## triclinic Cu1 Ga1 Hg2 S1 Se1 Te2 [P1]
r2SCAN meta-GGA results
highest zone-centre vibration of the computed cell: 296.3 cm⁻¹
energy of mixing from CuHg2GaTe3S and CuHg2GaSe3S in the Cm structure: 1.411 meV/atom

## monoclinic La3 P1 S2 [C2/m]
PET-OMAD-S (machine-learned potential) results
highest zone-centre vibration of the computed cell: 261.5 cm⁻¹

## monoclinic Hg3 Te4 Zn1 [Pm]
r2SCAN meta-GGA results
highest zone-centre vibration of the computed cell: 167.1 cm⁻¹

## orthorhombic Ca2 O3 V1 [Immm], +1.6% uniaxial strain along [010]
PET-OMat-S (machine-learned potential) results
highest zone-centre vibration of the computed cell: 468.3 cm⁻¹
energy relative to the unstrained cell: 1.997 meV/atom
uniaxial stress, positive in tension: 3.043 GPa

## cubic F6 In1 K1 Na1 Rb1 [F-43m]
HSE06 hybrid DFT results
highest zone-centre vibration of the computed cell: 516.9 cm⁻¹

## orthorhombic Be3 Hg1 S1 Te3 [Amm2]
r2SCAN meta-GGA results
highest zone-centre vibration of the computed cell: 524.9 cm⁻¹

## rhombohedral Cd1 Pt3 [R-3m]
PET-OMAD-S (machine-learned potential) results
highest zone-centre vibration of the computed cell: 188.1 cm⁻¹

## hexagonal Be1 Na1 Sb1 [P63/mmc]
r2SCAN meta-GGA results
highest zone-centre vibration of the computed cell: 529.4 cm⁻¹

## c-Si
DFT (PBEsol) results
highest zone-centre vibration of the computed cell: 508.4 cm⁻¹

## HgCd3STe3 [Amm2]
MACE-MPA-0 (machine-learned potential) results
highest zone-centre vibration of the computed cell: 225.4 cm⁻¹

## monoclinic Ga2 Sb1 Se3 Te1 [Cm]
PET-MAD-S 1.6 (machine-learned potential) results
highest zone-centre vibration of the computed cell: 270.0 cm⁻¹

## AlGa2P2Sb [Cm]
HSE06 hybrid DFT results
highest zone-centre vibration of the computed cell: 432.1 cm⁻¹